DFT results

| Compound | Space group | Functional | Energy per atom referenced to the C2/c structure [meV per atom] |
|---|---|---|---|
| fluorite-type SiO2 | Fm-3m | non-SCC DFTB (tight binding) | 1592 |